First-principles data

| formula | case | theory | remark | result |
|---|---|---|---|---|
| amorphous SiO2 with 4.1 OH groups/nm² | surface O atom (bonded to Si, and to Zr of the adsorbate; 0.4 Å below the adsorbate-free surface's top heavy atom; one of 2 alike) beside the adsorbed product of the step O-H* + O-Zr(NMe2)3* → (O)2Zr(NMe2)2* + HNMe2 (earlier: Zr(NMe2)4 binds at O-H and loses NMe2 as HNMe2), coverage 0.69 per nm² | PBEsol ΔSCF on r2SCAN+rVV10 geometries | its lab check passed, but had no case like this; one small patch, and a learned potential made the glass; the surface is metastable, as it has a lower form; the product may have lower forms | EB(O 1s) (adsorbate-free surface E_vac = 0, calibrated to one experimental line) 536.75 eV; O 1s binding energy shift relative to the substrate peak -1.41 eV |
| amorphous HfO2 with 6.7 OH groups/nm² | surface O atom (bonded to H and 2 Hf; donating an H bond to O; 2.6 Å below the surface's top heavy atom) | r2SCAN ΔSCF on r2SCAN+rVV10 geometries | its lab check passed, but had no case like this; one small patch, and a learned potential made the glass | O 1s CEBE (vs. vacuum, calibrated to one measured line) 535.39 eV; O 1s binding energy shift relative to the substrate peak 1.04 eV; initial-state part of BE(O 1s) − BE(substrate O 1s) 0.34 eV; O 1s final-state shift vs. the substrate line 0.70 eV |